Calculated properties

Crystal  Symmetry  System  Method  Remark  Result
beta-gallium oxide  -  Va_{O}–Ge_{Ga}, +1 charge state, on the oxygen site coordinated by 3 Ga at 1.84 to 1.94 Å and the gallium site coordinated by 4 O at 1.84 to 1.87 Å  DFT (r2SCAN)  -  O Bader charge (one atom, 3.1 Å from the defect center) -1.30 e; O Bader charge (one atom, 3.4 Å from the defect center) -1.29 e; average net Bader charge of 2 oxygen atoms at a distance of 3.6 Å from the defect centre -1.29 e; Ga Bader charge (one atom, 3.9 Å from the defect center) 1.92 e
cubic zinc-blende ZnO with 33.3% of the cations substituted by Cd  -  fully relaxed, single Zn32Cd16O48 SQS  r2SCAN+rVV10  -  unit-cell volume per cation site 25.95 Å³
amorphous InGaZnO4 (cooled at 270 K/ps)  -  In atom (with a share of the trapped electrons; neighbours O at 2.07, 2.19, 2.19, 2.23 and 2.41 Å; nearest metal In at 2.84 Å; 3.82 Å from the defect) at an O vacancy holding one H (charge -1; as H on metal; the missing O was bonded to 2 In and 1 Zn; nearest metals In at 1.9 Å, In at 2.0 Å, In at 2.6 Å, Ga at 3.2 Å and Ga at 3.3 Å)  LAK on r2SCAN geometries  such values missed their lab check, which had only other elements; a learned potential made the glass; metals trap two of the electrons, and in HSE06 such forms are almost never as stable as charge +1; includes a lasting rearrangement of the glass  ¹¹⁵In NMR quadrupolar coupling parameter C_Q -140 MHz; quadrupole asymmetry parameter η 0.32
trisilylamine adsorbed on bare Cu(111)  -  coverage 1.14 per nm², intact  r2SCAN+rVV10  -  sum of the net atomic Bader charges over the adsorbate -0.18 e; adsorbate-induced work-function shift, Δφ -0.75 eV
SiH2I2(ads) on bare α-phase Al2O3(0001)  -  coverage 0.73 per nm², reacted: split into SiH (on O), H (on Al) and 2 × I (on Al), 1 Si-H and 2 I-Si bonds opened  ωB97M-V//r2SCAN+rVV10  not checked against measurements; other products may be lower  energy of reactive adsorption from the gas phase, negative for exothermic adsorption -5.44 eV
wurtzite Al0.67Sc0.33N containing 8.33 at.% gallium relative to total cations  -  0 GPa, one Al28Sc16Ga4N48 quasirandom supercell, spatially uniform +P to −P switching through P6_3/mmc  DFT (LDA)  the same calculation in r2SCAN+rVV10 missed its lab check; real films switch at far lower fields  intrinsic switching field from the maximum slope of the energy path, forward 9.5 MV/cm; intrinsic coercive field for backward switching, from the steepest slope of the energy path 9.7 MV/cm
gas-phase reaction SnMe(NMe2)3 → Sn(NMe2)3 + Me  -  -  PBE0-D3(BJ)  -  r(Sn-C), leaving ligand, reactant geometry 2.135 angstrom; total Wiberg-Mayer bond order to the leaving ligand 0.85; relaxed bond force constant k_relaxed for the bond that dissociates 215 N/m; Σq_Bader over the atoms of the leaving ligand, reactant state -0.35 e; unrelaxed electronic dissociation energy 318 kJ/mol
R3m InGaZnO4 with 25% of the Ga atoms replaced by Ce (3.1×10²¹ cm⁻³)  -  Ga/Zn layer-ordered crystal, periodic neutral dopants, pristine r2SCAN cell, no SOC  TASK on r2SCAN geometries  the same calculation in HSE06 missed its lab check; the band is ill-defined, so it's taken as rigid; dopant states pin the Fermi level, so the carrier count is an estimate  Fermi level with the valence band maximum set to zero 3.334 eV; increase in the optical gap ΔEg,opt 0.671 eV
YAl3N4  No. 8  B_{i} center, ordered phase of the alloy  hybrid DFT (HSE06)  a lower state may be missing; the guest may have taken a host atom's site; the host's gap may be too narrow; this method missed its lab check  trap level Et − Ev (+/3+) 2.58 eV; trap depth Ec − Et (+/3+) 1.16 eV
the gas-phase dissociation BHFCl → BFCl + H  -  -  r2SCAN-D4//ωB97X-D3(BJ)  not checked against measurements  BDE at 0 K 4.29 eV
gas-phase ion-pair formation e⁻ + InH(NEtMe) → In(NEtMe)⁺ + H⁻ + e⁻  -  -  ωB97M-V//ωB97X-D3(BJ)  not checked against measurements  0 K thermochemical limit for the reaction 7.14 eV
rearranged fluorinated wurtzite ZnO(10-10) with surface F, after HF adsorption to a coverage of 6.0 nm⁻²  -  simulation cell with a 1.34 nm² cross-section parallel to the surface  r2SCAN+rVV10  a rebuilt layer, which a real surface needn't reach  Q_Bader (mean, before modification) of surface Zn that ends up bonded to 1 added F 1.38 e; mean Bader charge of surface Zn bonded to 1 added F, after modification 1.43 e; average length of intact back bonds to F and O before modification, for surface Zn that bonds to 1 added F 2.019 angstrom; post-modification mean length of intact back-bonds to F and O at surface Zn sites with 1 added F 2.056 angstrom
Co_Ni substitution at the Σ3 (112)[1-10] STGB in CsCl-type NiAl  -  2.49 solute atoms/nm²  LDA + Landauer transport  the same calculation in r2SCAN missed its lab check on pure metals' clean boundaries; the solute hardly binds there; the solute's site lies off the boundary plane; what a magnetic solute adds depends strongly on the functional; the functionals differ on the solute's moment; may not be converged; its magnetic state is unsure  spin-up RA product 0.691 fΩ m²; AR_↓ 0.691 fΩ m²
gas-phase dissociative ionization e⁻ + ZrCp(NMe2)3 → ZrCp(NMe2)2 + NMe2⁺ + 2 e⁻  -  -  ωB97M-V//ωB97X-D3(BJ)  not checked against measurements; a ground state's spin is unsure; the ion is taken intact, though it has a lower isomer  0 K thermochemical limit for the reaction 12.36 eV
[Fe(NH3)2(H2O)4]²⁺(aq) + NH3(aq) ⇌ [Fe(NH3)3(H2O)3]²⁺(aq) + H2O  -  -  r2SCAN-D4/SMD//B3LYP-D4 with 12 explicit outer waters  the same calculation in ωB97M-V/SMD missed its lab check; the method's mean absolute error on like measurements is 1.9 log units  log10 of the complex formation constant at 25 °C 3.0
the aqueous equilibrium [WF5(OH)] + HF ⇌ [WF6(H2O)]  -  -  ωB97M-V/SMD//B3LYP-D4 with no outer waters  not checked against measurements, and ωB97M-V/SMD's mean absolute error on binding constants is 8.1 log units  log K at 25 °C -4.1; standard reaction free energy ΔG° at 25 °C 23.6 kJ/mol
bare W(110)  -  1,3-dimethylimidazol-2-ylidene adsorbed, 1.13 nm² cell, gas at 10 Pa  transition-state theory on optB88-vdW//r2SCAN+rVV10  not checked against measurements  log10(equilibrium coverage) of the molecularly adsorbed species at 250 °C, as a fraction of sites and with reactions neglected 0.0
polar orthorhombic (Pca21) HfO2 with Mg on 3.12% of the cation sites and compensating vacancies on 1.56% of the O sites  -  (111) film at -1% biaxial strain, one quasi-random Hf31MgO63 cell, single domain, axis 1 the long one and 3 along the polarization as counted from fluorite  r2SCAN+rVV10  not checked against measurements  piezoelectric modulus e33 -1.40 C/m²; piezoelectric modulus e31 -1.25 C/m²; piezoelectric modulus e32 -1.40 C/m²; piezoelectric modulus e15 -0.19 C/m²; piezoelectric modulus e24 0.62 C/m²
amorphous In-Ga-Zn-O (In:Ga:Zn = 4:2:3)  -  In atom (bonded to 5 O; 3.76 Å from the defect) at an O vacancy holding one H (charge +1; as H on metal; the missing O was bonded to 1 In, 1 Ga and 2 Zn; nearest metals Zn at 1.9 Å, Zn at 2.0 Å, Ga at 2.9 Å, Ga at 3.0 Å and In at 3.7 Å)  DFT (r2SCAN)  such values missed their lab check, which had only other elements; a learned potential made the glass; includes a lasting rearrangement of the glass  ¹¹⁵In NMR quadrupolar coupling parameter C_Q 246 MHz; quadrupole asymmetry parameter η 0.39
adsorbed SiO on Al/Co-terminated CoAl(110)  -  -  r2SCAN+rVV10//rev-vdW-DF2  the same calculation in rev-vdW-DF2 missed its lab check; the slab's lower magnetic state isn't used  binding energy to the surface (negative if bound) -3.23 eV; formation energy (gas-phase references: H2O, SiH4, H2) -1.47 eV
isolated neutral Ti–Ba diatomic system  -  energies in the center-of-mass system, collision at zero impact parameter, lowest state found  scalar-relativistic CCSD(T)  not checked against measurements; less sure, as one determinant describes the pair poorly  distance of closest approach at 1 eV 2.344 angstrom; distance of closest approach at 3 eV 2.027 angstrom; distance of closest approach at 10 eV 1.739 angstrom; distance of closest approach at 30 eV 1.456 angstrom
amorphous In-Ga-Zn-O (In:Ga:Zn = 2:2:1)  -  O atom (neighbours Zn at 2.06 Å (which has 4 O), In at 2.13 Å (5 O), In at 2.13 Å (5 O), In at 2.19 Å (6 O)), non-defective cell, melt-quench realization 5  r2SCAN ΔSCF  not checked against measurements; a learned potential made the glass  ΔEB(O 1s) with respect to the pristine-film O average 0.30 eV
4H-silicon carbide  -  defect pair of interstitial F and vanadium at the Si position, 4H polytype, charge state +2, point group Cs  PBEsol at r2SCAN's lattice  -  fluorine–carbon bond distance in the defect center 1.453 angstrom
amorphous In-Ga-Zn-O (In:Ga:Zn = 2:1:1)  -  O atom (bonded to 2 In and 1 Ga; 2.94 Å from the defect) at interstitial H (charge +1; as a hydroxyl; nearest metals Ga at 2.4 Å, In at 2.7 Å, In at 2.8 Å, Ga at 2.9 Å and Zn at 3.0 Å)  LAK on r2SCAN geometries  such values missed their lab check; a learned potential made the glass  ¹⁷O quadrupole coupling C_Q (eQV_zz/h) 4.78 MHz